First-principles data

crystal & symmetry & functional & remark & magnetic moment per atom [Bohr magnetons per atom] \\
\hline
Be$_8$CaCd$_7$Ge$_{16}$P$_{32}$ & No. 82 & r2SCANh & - & 0.00 \\
Ga$_4$PbSb$_2$Te & No. 121 & HSE06+D3 & - & 0.00 \\
BaO$_{12}$Sr$_3$Ti$_4$ & No. 38 & HSE & - & 0.00 \\
Hg$_4$Se$_3$Te & No. 31 & r²SCAN & - & 0.00 \\
As$_3$In$_5$Se$_3$ & No. 8 & HSE & - & 0.00 \\
IrNaO$_4$Y & No. 38 & r²SCAN & the magnetic order is undecided & 0.03 \\
GdIn$_2$Rh & No. 63 & r²SCAN & - & 1.86 \\
BaHf$_4$N$_6$ & No. 63 & r2SCANh & - & 0.00 \\
YPd3P2 & C2/m & r²SCAN & - & 0.00 \\
potassium zirconate & No. 62 & r²SCAN & - & 0.00 \\
IrZn$_3$ & No. 139 & r²SCAN & - & 0.00 \\
Al$_5$CoGd & No. 63 & r2SCAN+rVV10 & - & 0.00 \\
LiLaBi2 & P4/nmm & r2SCAN+rVV10 & - & 0.00 \\
Hg$_4$MgO$_5$ & No. 156 & r2SCAN+rVV10 & the magnetic order is undecided & 0.01 \\
Bi$_2$GeS$_4$ & No. 166 & r2SCAN+rVV10 & - & 0.00 \\
O$_6$TaTi$_2$ & No. 12 & r2SCAN+U & - & 0.00 \\
ilmenite-type cobalt(II) titanate & - & r2SCAN+U & - & 0.00 \\
Li3Sb & Fm-3m & r²SCAN & - & 0.00 \\
AuCu$_{15}$S$_8$Se$_{16}$Si$_8$ & No. 1 & r2SCANh & - & 0.00 \\
AgIr$_{17}$Mg$_{36}$ & No. 123 & r²SCAN & - & 0.00 \\
FeO$_{36}$Zn$_{35}$ & No. 156 & r²SCAN & - & 0.06 \\
Mg7MnSc16O32 & P-43m & r2SCAN0 & the magnetic order is undecided & 0.09 \\
N$_4$Sr$_3$W & No. 15 & r2SCAN+rVV10 & - & 0.00 \\
As$_{32}$Be$_7$Cd$_8$Si$_{16}$Zn & No. 82 & r2SCANh & - & 0.00 \\